DFT results

When Bi substituting for Cu in CuCr2Te4 (space group I41/amd) (1 in 4) is calculated with PBEsol, the density of states N(E) averaged over approximately E_F ± 0.4 eV is 0.338 states/eV per atom, the spin polarization near the Fermi level is 50.07 %, the total spin moment per cell is 22.32 μ_B and the maximum local spin moment is 2.975 μ_B.
We ran r²SCAN on the v_{Y}× defect in Y4Sn3 (space group I-43d, no. 220) (28 atoms per supercell) and found that its avg. 1NN radial relaxation around the defect (+ outward, − inward) is -0.055 Å and its maximum host-atom displacement is 0.341 Å.
We ran PET-MAD-S 1.6 (machine-learned potential) on Pb3SSeTe (space group P21/m, no. 11) and found that its lowest optical-branch frequency at the BZ center (negative for an imaginary mode) is 19.99 cm⁻¹.
We ran vdW-DF-cx on BaMo2WSe3 (space group P21/m, no. 11) and found that its theoretical bandgap is 0.00 eV.
When the (100) face of Zr2Co2Sn (space group Cmmm, no. 65) (t_film = 7.8 Å) is calculated with v2-sregTM, the electron work function is 4.00 eV.
We ran PET-MAD-S 1.6+D3(BJ) (machine-learned potential) on Ca4SbTe2Br (space group Cccm, no. 66) and found that its formation enthalpy is -1.84 eV/atom.
We ran WC on the Ti_{In} defect in Cu2InAlS2Se2 (space group P1, no. 1) (substituted fraction x = 1/4) and found that its total spin moment per cell is 0.976 μ_B and its maximum local spin moment is 0.719 μ_B.
When Bi substituting for Ge (9-fold site) in ScNi6Ge4 (space group P-6m2) (1 in 12) is calculated with r²SCAN, the cell length a is 6.820 Å, the unit cell dimension c is 3.675 Å, the mean dopant-site bond length (CN = 9) is 2.561 Å and the per-atom volume change ΔV/V_0 is 3.171 %.
When Pb2Cd6Se4TeS3 (space group Fmm2, no. 42) is calculated with r²SCAN, the theoretical bandgap is 1.32 eV.
When the (010) face of Ga2AlBAs4 (space group Cm, no. 8) (t_film = 3.8 Å) is calculated with HSE06, the EA is 3.60 eV.
When TaCoNiAl (space group F-43m, no. 216) is calculated with EAM (force field), the G_VRH is 22.52 GPa, the E_VRH is 63.93 GPa, the second-order elastic constant C11 is 135.7 GPa, the second-order elastic constant C12 is 130.0 GPa, the second-order elastic constant C44 is 62.10 GPa and the polycrystalline Poisson's ratio ν (Hill average) is 0.419.
We ran SCAN+rVV10 on Ca4Al3Si (space group Pmm2, no. 25) and found that its density of states N(E) averaged over approximately E_F ± 0.4 eV is 0.552 states/eV per atom.
We ran OFR2 on the v_{Sc}× defect (11-fold site) in Sc5Ga2Si (space group Fmmm, no. 69) (32-atom supercell, referenced to the pure elements) (remark: doubtful: it includes the strain energy of another functional's geometry) and found that its defect formation enthalpy ΔH_f is 2.07 eV.
We ran HSE06 on a neutral H interstitial in SrMo2Si2C (space group P4/mmm) (24-atom cell) and found that its density of states N(E) averaged over approximately E_F ± 0.4 eV is 0.283 states/eV per atom.
When a neutral Sr vacancy in Sr2FeNbO6 (space group P21/c) (40-atom cell) is calculated with PBEsol (remark: not the ground state; doubtful: the moment doesn't fit the electron count, so bands are partly filled on this k-mesh), the total spin moment per cell is 13.26 μ_B and the maximum local spin moment is 2.784 μ_B.
When the Na_{Cu} defect in stannite-type Cu2CdSnTe4 (substituted fraction x = 1/8) is calculated with HSE06 (remark: doubtful), the theoretical largest spacing between adjacent energy levels near the Fermi level is 0.723 eV.